Calculated properties

DFT-r2SCAN predicts that rhombohedral Sc$_{8}$C$_{4}$O (space group R-3m, no. 166) has an average atomic basin volume of scandium from Bader analysis of 12.3 Å³, an average atomic basin volume of carbon from Bader analysis of 17.9 Å³ and an average atomic basin volume of oxygen from Bader analysis of 14.6 Å³. r²SCAN+rVV10 predicts that rhombohedral Cs$_{2}$Zr$_{7}$CI$_{18}$ (space group R-3, no. 148) has an effective mass of conduction electrons within the a–b plane of 4.3 m_e and an effective mass of electrons along the crystallographic c axis of 3.7 m_e.